Computed values

Ge$_3$Te$_4$(110) surface (C2/m, no. 12), 11.4 Å film by LDA (remark: doubtful: it includes the strain energy of another functional's geometry) => surface energy 0.38 J/m²
SrH4N2 (I41/amd), (110) surface, 7.7 Å film by LDA => ionization potential 4.35 eV
Ir$_2$Ni, (001)-oriented slab, about 12 Å thick ({110} on the underlying cubic axes), with Rh for the outermost Ir by r2SCAN => density of states within about 0.2 eV of the Fermi level 1.351 states/eV per atom
perovskite NaCoF$_3$ by PBEsol+DMFT (remark: not the ground state) => largest lasting moment of a d shell in the paramagnet 2.926 μB, largest instantaneous moment of a d shell 2.938 μB